1. InGa3As4 [Pm], neutral As vacancy (site 3 of 4), 32-atom cell: r2SCAN average outward displacement of the defect's nearest neighbors -0.188 Å, largest displacement magnitude among host-lattice atoms 0.936 Å
2. BaLa₂Co [P-3m1]: AM05 density of states N(E) averaged over approximately EF ± 0.4 eV 1.021 states/eV per atom